Computed values

Q: What does r2SCAN+rVV10 give for an O atom (bonded to C, and to Zr of the surface) of intact adsorbed tricarbonyl(1,3-cyclohexadiene)ruthenium on surface-hydroxylated m-ZrO2(-111) (4.5 OH_br/nm²) (surface coverage 0.75 nm⁻²)?
A: The length of the O–C bond is 1.15 Å, the r(O_ads–Zr_surf) is 2.69 Å and the height h above the top non-H atom of the adsorbate-free slab is 1.4 Å.

Q: What does r2SCAN+rVV10 give for an O atom (in C3H6O; bonded to C, and to Ti of the surface; accepting an H bond from O) of reacted acetone (turned into C3H7O2 (with OH from the slab, on Ti)) on OH-terminated anatase TiO2(001) (4.7 terminal OH nm⁻²) (surface coverage 0.78 nm⁻²) (remark: the real surface's full reconstruction is left out; other products may be lower)?
A: The length of the O–C bond is 1.43 Å, the r(O_ads–Ti_surf) is 1.82 Å, the H···A contact length of the accepted hydrogen bond (D = O) is 1.65 Å and the height h above the top non-H atom of the adsorbate-free slab is 0.0 Å.

Q: What does r2SCAN+rVV10 give for an O atom (bonded to C and Hf, and to Al of the surface) of intact adsorbed Hf(MeCp)2Me(OMe) on amorphous Al2O3 with 7.2 OH per nm² (coverage 0.45 per nm²) (remark: one small patch, and a learned potential made the glass; the surface is metastable, as it has a lower form; a bond of the surface opens)?
A: The length of the O–C bond is 1.41 Å, the length of the O–Hf bond is 2.22 Å, the r(O_ads–Al_surf) is 1.87 Å and the height h above the top non-H atom of the adsorbate-free slab is 0.7 Å.